formula	symmetry	method	result
pyrite PtP2	-	DFT-r2SCAN	shear modulus (VRH average) 132.5 GPa; E_VRH 323.4 GPa; elastic constant C11 438.5 GPa; elastic constant C12 70.25 GPa; elastic constant C44 106.0 GPa
TaMoS2Se2	P-6m2	rev-vdW-DF2	volume per atom 19.9 Å3/atom